Simulation summary

| formula | symmetry | system | theory | result |
|---|---|---|---|---|
| WMoS2Se2 | Cm | - | PBE+D3(BJ) | shortest S–neighbor distance in the first coordination shell 2.400 Å; maximum first-shell bond length around sulfur 2.415 Å |
| rhombohedral AgCrS2 | R3m | ε_[0001] = -2%, uniaxial | r2SCAN | magnetization M 0.75 Bohr magnetons per atom |
| monoclinic PbSi2S | Cm | P = 1.5 GPa | rev-vdW-DF2 | mean density of states in a window of roughly ±0.4 eV centred on EF 0.297 states/eV per atom |
| CrMoN2 | P3m1 | -3% uniaxial strain along [1-100], other dimensions held | PBE | mean density of states in a window of roughly ±0.4 eV centred on EF 0.533 states/eV per atom; energy relative to the unstrained structure 14.78 meV/atom; uniaxial normal stress (compression negative) -17.59 GPa |
| trigonal Co2NiAl3 | P-3m1 | - | PET-OMat-S (machine-learned potential) | mean atomic volume 11.8 Å3/atom |
| Ba2Mn2OSe2F2 | I4/mmm | spins ferromagnetic | PBEsol | E_form -2.06 eV/atom |
| tetragonal Al3PAs2 | I-4m2 | ε_[100] = -1.5%, uniaxial | HSE06@PBE | calculated direct band gap 2.462 eV |
| hexagonal SbBN2 | P-6m2 | - | optB86b-vdW | mean atomic volume 12.2 Å3/atom |